Calculated properties

crystal  space group  system  theory  cleavage energy E_cl [J/m2]
brucite MgH2O2  P-3m1  sheet, 5 layers  PBE+D3(BJ)  0.62